1. RbK2AuO (P4/mmm): PW91 (remark: doubtful: the cell and its end members may not have kept one structure) ΔH_mix relative to K3AuO (Pm-3m) and Rb3AuO (Pm-3m) 1.921 meV per atom